Computed values

Q: What does PBEsol give for Mg2ZnO3 in P-3m1 (+1.6% uniaxial strain along [0001], other dimensions held)?
A: The electron effective mass is 0.30 mₑ.